Simulation summary

3C-SiC in No. 216, point defect Co_{Si}, 3C polytype, charge -1, spin 2, about D2d symmetry, nucleus: Co with 4 C at 1.99 Å, part of the defect and with the most spin by HSE06 → integrated spin magnetization in the atom's Voronoi volume 2.822 electrons, integrated s spin density inside the atomic PAW sphere 0.009 electrons, site-projected net spin of p character (PAW sphere) 0.166 electrons, d-orbital spin population in the atom's PAW sphere 2.569 electrons
monoclinic HfO2 in P21/c, Ta on Hf's site next to interstitial N, charge -3, spin 1/2, about C1 symmetry, nucleus: Hf with 7 O at 2.04 to 2.24 Å, 3.48 Å from the atom with the most spin by DD-PBE0 on HSE06 geometries → integrated spin magnetization in the atom's Voronoi volume 0.006 electrons